Within RPBE on r²SCAN+rVV10 geometries, a metal-ferroelectric-metal stack of (001)-oriented Pca2_1 Hf<sub>0.5</sub>Zr<sub>0.5</sub>O<sub>2</sub> and Si-terminated CoSi<sub>2</sub>(001) at zero bias (8 cation planes thick, ordered alloy, fluorite-type CoSi2 strained to fit the film, abrupt single-domain model, polarization counted from cubic fluorite, with 1 O added for each outermost cation at its top interface, polarized toward the top interface) (remark: not checked against measurements; the electrode is strained by up to 5.1%; an electrode reconstructed) is found to have an out-of-plane electric field in the film (negative when opposite to the polarization) of -1.6 MV/cm.

Within RPBE on r²SCAN+rVV10 geometries, a shorted capacitor of wurtzite AlN (0001) between Pt(111) electrodes (8 cation planes thick, fcc Pt strained to fit the film, abrupt single-domain model, with 2/3 N added for each outermost cation at its top interface, polarized toward the top interface) (remark: not checked against measurements; an electrode reconstructed) is found to have an out-of-plane electric field in the film (negative when opposite to the polarization) of -1.2 MV/cm.

a w-AlN(0001) capacitor (Ag(001) electrodes, shorted, V = 0) (t<sub>FE</sub> = 8 cation layers, Ag (FCC) strained to match the FE, single domain, abrupt metal/FE interfaces) was studied in RPBE on r²SCAN+rVV10 geometries (remark: not checked against measurements; the electrode is strained by up to 7.0%; an electrode reconstructed), where its out-of-plane electric field in the film (negative when opposite to the polarization) equals -8.0 MV/cm.

a shorted capacitor of polar (Pca21) HfO2 (001) between N-ended VN(111) electrodes (8 cation planes thick, rock-salt VN strained to fit the film, abrupt single-domain model, polarization counted from cubic fluorite) was studied in RPBE on r²SCAN+rVV10 geometries (remark: not checked against measurements; an electrode reconstructed), where its out-of-plane electric field in the film (negative when opposite to the polarization) equals 11.3 MV/cm.

Within RPBE on r²SCAN+rVV10 geometries, an MFM capacitor at V = 0 (film: Pca21 HfO<sub>2</sub> (001), both electrodes: Mo (110)) (8 cation planes thick, bcc Mo strained to fit the film, abrupt single-domain model, polarization counted from cubic fluorite, with 1/2 O removed for each outermost cation at its top interface, polarized toward the top interface) (remark: not checked against measurements) is found to have an out-of-plane electric field in the film (negative when opposite to the polarization) of -4.0 MV/cm.

a shorted capacitor of wurtzite Al0.67Sc0.33N (0001) between Pt(111) electrodes (8 cation planes thick, ordered alloy with zigzag chains of the rarer cation, fcc Pt strained to fit the film, abrupt single-domain model, with Nb in place of the metal of the electrode's first plane at its top interface, polarized away from the top interface) was studied in LDA on r²SCAN+rVV10 geometries (remark: not checked against measurements; an electrode reconstructed), where its out-of-plane electric field in the film (negative when opposite to the polarization) equals 7.5 MV/cm.

an MFM capacitor at V = 0 (film: Pca21 Hf<sub>0.5</sub>Zr<sub>0.5</sub>O<sub>2</sub> (001), both electrodes: Mo (110)) (abrupt-interface single-domain slab with 8 cation planes, ordered cation arrangement, film lattice imposed in plane on bcc Mo, zero of polarization at cubic fluorite, 1/2 H inserted at the top interface per topmost cation, P toward the top electrode) was studied in PBEsol on r²SCAN+rVV10 geometries (remark: not checked against measurements), where its out-of-plane electric field in the film (negative when opposite to the polarization) equals 1.7 MV/cm.

Within PBEsol on r²SCAN+rVV10 geometries, a w-Al<sub>0.75</sub>Y<sub>0.25</sub>N(0001) capacitor (Mo(110) electrodes, shorted, V = 0) (8 cation layers, ordered zigzag-chain alloy, bcc Mo electrodes lattice-matched to the film, monodomain) (remark: not checked against measurements; the electrode is strained by up to 5.1%; an interface reacted) is found to have an out-of-plane electric field in the film (negative when opposite to the polarization) of 3.8 MV/cm.